Simulation summary

compound; space group; method; formation energy per atom [eV per atom]
Cu4RhSc5; P4/mmm, no. 123; r2SCAN; -0.44
In2Au4Mg; I4/mmm, no. 139; HSE06; -0.21